Simulation summary

CuSbSe in P2$_{1}$3, Mn$_\text{Sb}$ defect, site fraction 1/8 by PBEsol => density of states N(E) averaged over approximately E$_{F}$ ± 0.4 eV 0.397 states/eV per atom, degree of spin polarisation around E$_{F}$ -6.18 %, net μ$_{spin}$ per cell 4.637 Bohr magnetons, maximum local spin moment 4.241 Bohr magnetons
W$_{2}$TiSi$_{2}$C$_{5}$ in R3m, Ge$_\text{Si}$ defect (site 2 of 2), site fraction 1/8 by r2SCAN+SOC => density of states N(E) averaged over approximately E$_{F}$ ± 0.4 eV 0.360 states/eV per atom
TiAu$_{2}$ in I4/mmm, Lu$_\text{Au}$ defect, site fraction 1/18 by AM05 => density of states N(E) averaged over approximately E$_{F}$ ± 0.4 eV 0.865 states/eV per atom, degree of spin polarisation around E$_{F}$ 20.52 %, net μ$_{spin}$ per cell 5.543 Bohr magnetons, maximum local spin moment 0.688 Bohr magnetons
TiNb2Ge2 in P4/mbm, neutral Ti vacancy, 30-atom cell by WC => density of states N(E) averaged over approximately E$_{F}$ ± 0.4 eV 0.490 states/eV per atom
ZrTiMo$_{2}$Ge$_{2}$ in Pmn2$_{1}$ by PBEsol => density of states N(E) averaged over approximately E$_{F}$ ± 0.4 eV 0.525 states/eV per atom, energy of mixing ΔE$_{mix}$ (reference states: ZrMoGe and TiMoGe, both in space group Pnma) 11.90 meV per atom
ZrPd$_{14}$Bi in P4/mmm, neutral V$_\text{Pd}$ defect (site 5 of 5), 32-atom simulation cell by PBEsol => density of states N(E) averaged over approximately E$_{F}$ ± 0.4 eV 0.993 states/eV per atom
Y$_{3}$Zn$_{4}$Al$_{7}$ in C2/m, Mg$_\text{Zn}$ defect (9-fold site), site fraction 1/12 by LDA => density of states N(E) averaged over approximately E$_{F}$ ± 0.4 eV 0.364 states/eV per atom
Si4C3Ge in Pmn21, neutral Si vacancy (next to 3 C), 32-atom cell by HSE12s => density of states N(E) averaged over approximately E$_{F}$ ± 0.4 eV 0.099 states/eV per atom
Nb2MoSe2Te4 in P3m1, Cl substituting for Se (site 1 of 2), 1 in 8 by MS-B86bl (remark: doubtful: the cells may differ in a second way, such as a distortion that only some of them made, so their differences needn't come from the stated change) => density of states N(E) averaged over approximately E$_{F}$ ± 0.4 eV 0.693 states/eV per atom
VGa$_{2}$O$_{4}$ in Imma by r2SCAN => density of states N(E) averaged over approximately E$_{F}$ ± 0.4 eV 0.321 states/eV per atom, maximum local spin moment 2.230 Bohr magnetons
Sc$_{6}$GeS$_{5}$ in C2/m, P$_\text{S}$ defect (site 3 of 3), site fraction 1/20 by LDA => density of states N(E) averaged over approximately E$_{F}$ ± 0.4 eV 0.447 states/eV per atom
BaSr$_{2}$Ca$_{3}$ in P4/mmm by PBEsol+D3(BJ) => density of states N(E) averaged over approximately E$_{F}$ ± 0.4 eV 1.488 states/eV per atom